When the reaction O-[C3H9Si]* + HfCpCl3 → O-Hf(C5H5)Cl2* + [C3H9Si]Cl (HfCpCl3 = trichloro(cyclopentadienyl)hafnium) at a full inhibitor layer of (dimethylamino)trimethylsilane (bound by SiMe3(NMe2) + H* → SiC3H9* + C2H7N; 2.5 per nm²) on amorphous HfO2 with 6.7 OH per nm² (1.19 nm² cell, gas at 10 Pa) is calculated with transition-state theory on r2SCAN+rVV10 (remark: not checked against measurements; from a constrained structure, not a true saddle; one patch of a glass that a learned potential made; the products lie above the transition state; with estimated vibrations), the Arrhenius activation energy for reaction from the adsorbed state (250 °C) is 0.63 eV, the log10 A (s⁻¹), reaction from the adsorbed state, 250 °C is 12.0, the log10 of the forward rate constant from the adsorbed state (s⁻¹) at 250 °C is 5.9 and the log10 of the reaction probability per impingement at T = 250 °C is -5.7.